Simulation summary

r²SCAN predicts that NiAuSe₂ (space group P6₃/mmc, No. 194) has a mean Bader basin volume (Ni) of 10.6 Å³, a mean Bader basin volume (Au) of 27.1 Å³ and a mean Bader basin volume (Se) of 22.0 Å³.

r²SCAN+U gives βII-Li₂FeSiO₄ a mean Bader basin volume (Li) of 2.9 Å³, a mean Bader basin volume (Fe) of 11.5 Å³, a mean Bader basin volume (Si) of 2.8 Å³ and a mean Bader basin volume (O) of 15.5 Å³.

r²SCAN predicts that Au₅Zn₂In (space group Cmmm, No. 65) has a colour CIELAB (L*) of 89, a colour CIELAB (a*) of 0.00, a colour CIELAB (b*) of 4 and a colour CIELAB (C*) of 4.

r²SCAN+rVV10 predicts that LaMgBi₂ (space group P4/mmm, No. 123) has a band centre from the Fermi level (filled shells, Bi 6p) of -2.63 eV.

r²SCAN gives PtGaCrO6 (space group P42nm) a states at the Fermi level of 0.078 per eV per atom.

r²SCAN+rVV10 predicts that ZrMo₂O₈ (space group P-3m1, No. 164) has a mean Bader charge (Zr) of 2.79 e, a mean Bader charge (Mo) of 2.77 e and a mean Bader charge (O) of -1.04 e.

r²SCAN+rVV10 predicts that Rb₂Sc₂NpSe₆ (space group C2/m, No. 12) has a field gradient Vzz (Rb) of -5.50 ×10²¹ V/m², a field gradient's asymmetry (Rb) of 0.05, a quadrupole coupling size (Rb) of 17.8 MHz, a highest NQR line (Rb) of 8.88 MHz, a field gradient Vzz (Sc) of 0.13 ×10²¹ V/m² and a field gradient's asymmetry (Sc) of 0.31.

r²SCAN predicts that ZrAu₂Zn₈ (space group Immm, No. 71) has an interband ε2 (3 eV) of 18 and an interband ε2 (5 eV) of 4.8.

r²SCAN predicts that LaCu₃P₂ (space group C2/m, No. 12) has a states at the Fermi level per eV per atom of its element (La 5d) of 0.27, a states at the Fermi level per eV per atom of its element (La 4f) of 0.053, a states at the Fermi level per eV per atom of its element (Cu 3d) of 0.041 and a states at the Fermi level per eV per atom of its element (P 3p) of 0.11.

HSE predicts that ZnPaCl₆ (space group C2/m, No. 12) has a calculated least direct gap of 3.01 eV.

r²SCAN+U predicts that TlMn(CO3)2 (space group P-1) has a sizes of spin moments (with spin-orbit coupling, Mn) of 3.42 μB.

r²SCAN predicts that PdAu₂ (space group I4/mmm, No. 139) has a states at the Fermi level per eV per atom of its element (Pd 4d) of 0.49 and a states at the Fermi level per eV per atom of its element (Au 5d) of 0.11.

r²SCAN gives TaCrCo (space group Amm2) a mean Bader basin volume (Ta) of 14.9 Å³, a mean Bader basin volume (Cr) of 11.8 Å³ and a mean Bader basin volume (Co) of 12.9 Å³.

r²SCAN+rVV10 gives RbAg2AuSe2 (space group Pnnm) an electrons per atom (filled shells, Rb 4p) of 6.0, a band centre from the valence band top (filled shells, Rb 4p) of -11.12 eV, an electrons per atom (filled shells, Ag 4d) of 9.8, a band centre from the valence band top (filled shells, Ag 4d) of -4.12 eV, an electrons per atom (filled shells, Au 5d) of 9.6 and a band centre from the valence band top (filled shells, Au 5d) of -4.09 eV.

r²SCAN+U predicts that LiCd₂MoF₈ (space group Cmmm, No. 65) has a net magnetic moment of 0.2 μB/atom.

r²SCAN gives Sr₃IrGa (space group Pmmn, No. 59) a nearest neighbours (Ir–Ga) of 2.42 Å and a nearest neighbours (Sr–Ir) of 3.13 Å.

r²SCAN predicts that Pd₅SiSb (space group P4/mmm, No. 123) has a volume of 16 Å³/atom.

r²SCAN predicts that Ba3AuGa (space group Fmmm) has a resistivity times mean free path along worst axis of 54.4 ×10⁻¹⁶ Ω m².

r²SCAN predicts that Na₂PuTiSe₄ (space group P2/m, No. 10) has a field gradient Vzz (Ti) of -2.74 ×10²¹ V/m², a field gradient's asymmetry (Ti) of 0.70, a quadrupole coupling size (Ti) of 16.4 MHz and a highest NQR line (Ti) of 3.32 MHz.

r²SCAN+U predicts that Ni3O2(BO3) (space group P2/m) has a nearest neighbours (B–O) of 1.37 Å and a nearest neighbours (Ni–O) of 1.94 Å.

r²SCAN gives NbNi6Ge (space group P-6m2) a formation energy of -0.2 eV/atom.

r²SCAN gives Sc₂RuAg₂ (space group I4/mmm, No. 139) a field gradient Vzz (Sc) of 1.74 ×10²¹ V/m², a field gradient's asymmetry (Sc) of 0.00, a quadrupole coupling size (Sc) of 9.26 MHz, a highest NQR line (Sc) of 1.98 MHz, a field gradient Vzz (Ru) of 1.65 ×10²¹ V/m² and a field gradient's asymmetry (Ru) of 0.00.

r²SCAN gives MgTaVO₆ (space group P4₂nm, No. 102) an electron density of states mass of 6.0 m_e, an effective density of conduction states at 300 K of 3.7e+20 per cm³, a distance to the next conduction band of 0.20 eV, a hole mass of 2.2 m_e, a hole density of states mass of 2.3 m_e and an effective density of valence states at 300 K of 8.6e+19 per cm³.

HSE predicts that Rb₂Li₂HfS₄ (space group C2/m, No. 12) has a calculated least direct gap of 2.46 eV, a calculated band gap with spin-orbit coupling of 2.45 eV and a calculated least direct gap with spin-orbit coupling of 2.45 eV.